First-principles data

YPO2F2 in P-4m2
functional: DFT (PBEsol)
remark: without LO-TO splitting
maximum zone-center phonon frequency (no LO-TO splitting): 532 cm^-1

cubic CuGaY2 in Fm-3m
functional: N12-SX
density of states N(E) averaged over approximately EF ± 0.2 eV: 0.464 states/eV per atom
Fermi velocity averaged over the Fermi surface: 4.402 10⁵ m/s